Calculated properties

gas-phase dissociative ionization e⁻ + GeMe(NH2)2 → Ge(NH2)2⁺ + CH3 + 2 e⁻ | B2GP-PLYP-D3(BJ)//ωB97X-D3(BJ) (remark: not checked against measurements) | thermochemical onset at 0 K: 9.64 eV
3C-SiC (F-43m) with As on 3.12% of the C sites (1.5×10²¹ cm⁻³), periodic array of neutral dopants, at the undoped r2SCAN lattice, no spin-orbit coupling | HSE06 on r2SCAN geometries (remark: this method missed its lab check) | electron effective mass from the plasma frequency: 0.351 m0 | Drude plasma frequency: 2.44 eV
amorphous SiO$_2$ with 4.1 OH/nm², reaction O-[C5H13O2Si]* + RuCp2 → O-Ru(C5H5)* + [C5H13O2Si]C5H5 (RuCp2 = bis(cyclopentadienyl)ruthenium) at a full inhibitor layer of trimethoxy(propyl)silane (bound by Si(nPr)(OMe)3 + H* → SiC5H13O2* + CH4O; 2.8 per nm²), less one molecule per cell,, 1.45 nm² supercell, gas pressure 10 Pa | transition-state theory on rev-vdW-DF2//r2SCAN+rVV10 (remark: not checked against measurements; a higher saddle may lie on the way; from a constrained structure, not a true saddle; one patch of a glass that a learned potential made; the slab has a lower form; with estimated vibrations) | log10 of the first-order rate constant for reaction of the adsorbed species, in s⁻¹, at 250 °C: -24.8
Hf(NMe2)4 adsorbed on 4H-SiC(0001), with one OH on each top Si atom, coverage 1.02 per nm², reacted: HfC8H25N4 (with H from the surface, on O) | HSE06-D3//r2SCAN+rVV10 (remark: not checked against measurements; an idealized termination; other products may be lower) | reactive adsorption energy from the gas (negative if exothermic): -1.60 eV
aluminum (Al) (space group Fm$\bar{3}$m, cubic), under uniaxial strain perpendicular to (111), in-plane lattice parameters fixed | DFT (r2SCAN) | true stress at 1.2% tensile strain: 1.77 GPa | true stress at 3% tensile strain: 4.07 GPa | true stress at 6% tensile strain: 7.09 GPa | true stress at 9% tensile strain: 9.32 GPa | true stress at 12% tensile strain: 10.9 GPa | true stress at 15% tensile strain: 11.9 GPa
a-InGaZnO$_4$, O atom (bonded to 2 In and 1 Ga; 2.85 Å from the defect) at interstitial H (charge -1; as H on metal; nearest metals In at 1.9 Å, In at 2.2 Å, Ga at 2.6 Å, Ga at 2.6 Å and Zn at 2.8 Å) | HSE06 on r2SCAN geometries (remark: such values missed their lab check; a learned potential made the glass; usually not the lowest form at this charge) | ¹⁷O quadrupolar coupling constant C_Q: 5.18 MHz
AlBaGeF (space group P4/nmm, tetragonal), structure optimized with r2SCAN | r2SCAN + spin-orbit coupling | Sharvin conductance per unit area through the (001) plane: 0.00345 ×10¹⁵ S/m² | Sharvin conductance per unit area through the (100) plane: 0.0897 ×10¹⁵ S/m² | Sharvin conductance per unit area through the (110) plane: 0.0865 ×10¹⁵ S/m² | Sharvin conductance per unit area through the (101) plane: 0.0825 ×10¹⁵ S/m² | Sharvin conductance per unit area through the (111) plane: 0.0828 ×10¹⁵ S/m²
clean wurtzite ZnO(10$\bar{1}$0) surface, etch step HCl(g) → Cl (on 1 Zn) + H (on 1 O) (HCl splitting its H-Cl bond, starting over Zn and O), lateral cell size: 1.34 nm² | r2SCAN+rVV10 (remark: charges from the smooth valence density) | Bader charge summed over all atoms from the incoming gas in the adsorbed-product configuration: 0.02 e
initially bare monoclinic HfO2(-111), then modified (added HCl: 3.1 per nm²), recoil ejection of Cl from the surface, kick along the outward normal to the Cl atom, which has 1 Cl-Hf bond to the surface and is outermost, 1.31 nm² cell at 0 K, one trajectory after a recoil of 6.016 eV | r2SCAN molecular dynamics (remark: the fragment may still share charge with the slab where its flight was stopped) | ΔE$_{pot}$(t = 10.3 fs): 0.75 eV | ΔE$_{pot}$(t = 19.3 fs): 1.55 eV | ΔE$_{pot}$(t = 29.8 fs): 2.28 eV | ΔE$_{pot}$(t = 41.8 fs): 2.81 eV | ΔE$_{pot}$(t = 53.8 fs): 3.18 eV
ZrO$_2$:(Y,Nb) in the polar Pca2₁ phase, on 6.25% and 6.25% of cation sites respectively, no applied stress, one quasirandom Zr$_{28}$Y$_2$Nb$_2$O$_{64}$ supercell, single-domain homogeneous reversal, Pbcm-mediated, O crossing from one side of the cation planes to the other | r2SCAN+rVV10 (remark: this method missed its lab check; real films switch at far lower fields) | forward-switching intrinsic E$_c$, from the steepest gradient of the energy–polarization path: 13.4 MV/cm | E$_c$ (intrinsic, max. path slope, backward): 13.4 MV/cm
elementary step CH$_3$C(O)$_2$CHC(CH$_3$)O* + O* → CH$_3$C(O)$_2$CHC(CH$_2$)O* + OH* on Ru(10$\bar{1}$1) | r2SCAN+rVV10//rev-vdW-DF2 (remark: not checked against measurements) | Δ$_r$E for separately adsorbed species: 0.01 eV
the reaction Rh(CH2CHCH2)2* → Rh(CH2CHCH2)* + CH2CHCH2* on Al/Rh-terminated RhAl(110) | rev-vdW-DF2 | transition-state Rh–C bond length for the bond being broken: 3.97 Å | TS imaginary mode frequency with a frozen slab (absolute value): 23 cm^-1 | net QTAIM charge on the adsorbate in the transition state: -1.46 e | change in forward activation energy on including zero-point energy: -0.01 eV
gaseous CdBr, name: cadmium monobromide | PBE0-D3(BJ)//ωB97X-D3(BJ) (remark: not checked against measurements) | IE_v: 8.51 eV | first adiabatic ionization energy: 8.45 eV | EA (vertical): 2.02 eV | electron affinity (adiabatic): 2.29 eV | vertical detachment energy of the anion: 2.58 eV
a-Ga$_2$O$_3$, O atom (bonded to 3 Ga; 3.53 Å from the defect) at an O vacancy (charge 0; the missing O was bonded to 3 Ga; nearest metals Ga at 1.6 Å, Ga at 1.6 Å, Ga at 3.0 Å, Ga at 3.1 Å and Ga at 3.8 Å) | LAK on r2SCAN geometries (remark: such values missed their lab check; a learned potential made the glass) | ¹⁷O quadrupolar coupling constant C_Q: 5.82 MHz
clean Mo(110), dicarbonyl(methylcyclopentadienyl)(nitrosyl)molybdenum adsorbed on a full inhibitor layer of butanethiol (bound by BuSH → C4H9S* + ½ H2; 5.9 per nm²), 1.54 nm² periodic slab model | transition-state theory on optB88-vdW//r2SCAN+rVV10 (remark: not checked against measurements; with estimated vibrations) | common logarithm of k$_{des}$ in s⁻¹ for the molecularly adsorbed species leaving intact at 150 °C: 12.2
bixbyite In2O3 (space group Ia-3), C on O's site next to a vacancy of O, charge 0, C1 symmetry, local vibrational mode: the only one found about its light atoms | DFT (r2SCAN) (remark: the defect has a further local mode, which wasn't calculated) | mode kinetic energy fraction on the defect C: 0.92 | fractional contribution to the kinetic energy of the mode from one indium atom located 2.11 Å from the defect carbon: 0.02 | angle between ⟨100⟩ and the displacement of the defect C atom: 22 deg
gaseous SeMeBr, name: bromo(methyl)selenium | ωB97M-V//ωB97X-D3(BJ) | ΔE$_{relax}$ (cation, neutral geometry → cation geometry): -0.08 eV | anion relaxation energy (E$_{relaxed}$ − E$_{neutral}$ geometry): -1.26 eV
amorphous Al2O3 with 7.2 OH per nm², Mo(CO)6 adsorbed on a full inhibitor layer of butylamine (bound by BuNH2 + OH* → C4H10N* + H2O; 3.6 per nm²), 1.11 nm² cell, gas at 10 Pa | transition-state theory on HSE06-D3(BJ)//r2SCAN+rVV10 (remark: not checked against measurements; one patch of a glass that a learned potential made; the slab has a lower form; with estimated vibrations) | log10 θ$_{mol}$,eq (fractional, non-reactive) at 250 °C: -8.6
a-In–Ga–Zn–O with cation ratio In:Ga:Zn = 1:3:2, O atom (bonded to 3 Ga at 1.85 to 1.94 Å), pristine, quenched model 5 | LAK on r2SCAN geometries (remark: such values missed their lab check; a learned potential made the glass) | ¹⁷O quadrupolar coupling constant C_Q: 4.67 MHz
wurtzite gallium(III) nitride, rhenium substitutional on gallium, spin state with total moment 1 μB for defect charge +3 and 2 μB for defect charge +2 | DD-r2SCAN + one-dimensional multiphonon theory with HSE06 coupling (remark: other routes probably dominate; the repulsion is overstated; such values missed their lab check badly, and real capture can be far faster) | direct NMP hole capture cross section, 300 K, charge state +2: 2.2e-22 cm²
first intermediate in the aqueous cleavage of the Si-N bond of Si(CH3)2(NH2)-NHSiH3 (a cluster model of SiCN) by acid hydrolysis with H3O⁺, 3 further explicit waters, etchant at 1 mol/L, associative path; at this point: adduct | B3LYP-D4/C-PCM | interatomic distance r(Si-N) for the bond to the departing group: 1.771 Å | length of the new Si-O bond: 1.782 Å | angle between the newly formed bond and the leaving-group bond: 91 deg
the gas-phase ion-pair formation e⁻ + dmp → (CH3)2NCH2CH2⁺ (rearranged) + CH2⁻ + e⁻, parent molecule: 3-dimethylaminopropyl radical | B2GP-PLYP-D3(BJ)//ωB97X-D3(BJ) (remark: not checked against measurements) | thermochemical onset at 0 K: 8.22 eV
zinc-blende indium(III) arsenide (space group F$\bar{4}$3m, cubic), beryllium substitutional on indium, in the q = -1 charge state | r2SCAN + T-matrix (remark: not checked against measurements; the defect's scattering is probably a little low; a weak resonance can come from the cell's size; the host's gap nearly or wholly closes in this functional) | resonance frequency for phonon scattering: 2.6 THz
P4mm BaTiO$_3$(001) ferroelectric capacitor with SrO-terminated SrRuO$_3$(001) top and bottom electrodes in short circuit, 17 cation planes thick, ending in TiO2, cubic perovskite SrRuO3 strained to fit the film, abrupt single-domain model, with Zr in place of all the outermost cations at its top interface, polarized away from the top interface, planes counted from the interface that the polarization points away from | r2SCAN+rVV10 (remark: not checked against measurements) | plane-resolved DOS at E = E$_F$ in cation plane no. 1: 0.013 per eV per cation | plane-resolved DOS at E = E$_F$ in cation plane no. 2: 0.00076 per eV per cation | plane-resolved DOS at E = E$_F$ in cation plane no. 3: 0.00050 per eV per cation | plane-resolved DOS at E = E$_F$ in cation plane no. 4: 1.2e-05 per eV per cation | plane-resolved DOS at E = E$_F$ in cation plane no. 5: 2.4e-05 per eV per cation | plane-resolved DOS at E = E$_F$ in cation plane no. 6: 4.1e-07 per eV per cation
the reaction MoBr* → Mo* + Br* on Si-terminated tetragonal MoSi2(112) precovered with 7.3 Si per nm², 1.24 nm² cell | optB88-vdW//rev-vdW-DF2 (remark: this method puts whole depositions too far uphill; the surface itself rearranges; the layer rearranges into a lower form than its reference; the search may have missed a lower arrangement of the layer) | Δ$_r$E for separately adsorbed species: 0.20 eV
coincidence interface of Cu(111) with Al-terminated wurtzite AlN(0001), periodic interface cell with 13:9 surface cells, 13.9° between the lattices, AlN strain -2.2% × -2.2% | RPBE (remark: the same calculation in r2SCAN missed its lab check; an idealized interface; depends a little on the partner's thickness) | interfacial work of adhesion: 2.52 J/m²
gas-phase dissociative electron attachment e⁻ + GaCl2(Me-amd) → GaCl2 + Me-amd⁻, Me-amd: N,N'-dimethylacetamidinato | r2SCAN-D4//ωB97X-D3(BJ) (remark: not checked against measurements) | thermochemical onset at 0 K: 2.34 eV
ScNiGa2 (space group Cmcm), r2SCAN structure, axes a < c < b | LAK | average Fermi velocity: 5.64 ×10⁵ m/s
freestanding (100)-oriented Hf$_{0.5}$Zr$_{0.5}$O$_2$ thin film 6 cation layers thick, cut from the ferroelectric orthorhombic Pca2_1 phase, polar axis c, Hf and Zr in alternate planes, 1×2 cell, bare, doped with 1 La for Hf and 1 interstitial H per 51 Å² cell, dopants in the middle layers | r2SCAN on r2SCAN+rVV10 geometries (remark: not checked against measurements) | energy of solution of hexagonal La$_2$O$_3$ with uptake of H$_2$O and formation of monoclinic HfO$_2$: 0.624 eV per La
one Co atom on free-standing graphene with a six-atom hole (one ring) whose 6 rim atoms each carry one F | r2SCAN+rVV10 (remark: this method missed its lab check) | saddle-point energy for passing through, measured from the free-atom limit: -0.35 eV | transition-state energy for passing through the sheet, relative to bulk Co: 4.55 eV | saddle-point energy for permeation through the sheet, relative to an adatom on the pristine sheet: 0.47 eV
a-In–Ga–Zn–O with cation ratio In:Ga:Zn = 5:1:6, Zn atom (with a share of the trapped electrons; neighbours O at 1.98, 1.98 and 1.99 Å; nearest metal In at 2.61 Å; 4.49 Å from the defect) at an O vacancy holding one H (charge -1; as H on metal; the missing O was bonded to 1 In, 1 Ga and 1 Zn; nearest metals Ga at 1.6 Å, In at 2.2 Å, Zn at 2.9 Å, In at 3.3 Å and In at 3.5 Å) | HSE06 on r2SCAN geometries (remark: such values missed their lab check; a learned potential made the glass; it may ionize in a larger cell; metals trap two of the electrons, and in HSE06 such forms are almost never as stable as charge +1; the sign means little, as η is near 1) | ⁶⁷Zn C_Q: -7.8 MHz | electric field gradient asymmetry parameter: 0.94
Ta$_4$N$_5$ (space group I4/m, tetragonal), silver substitutional on nitrogen, lowest of the nonequivalent sites, elemental-reference or zero-vacancy-energy bounds for the rich limits, equilibrium with other compounds disregarded | RPBE on r2SCAN geometries (remark: not checked against measurements) | defect formation energy of dissolved Ag, Ta-rich chemical potentials, bulk Ag reference: 2.93 eV | defect formation energy of dissolved Ag, N-rich chemical potentials, bulk Ag reference: 4.35 eV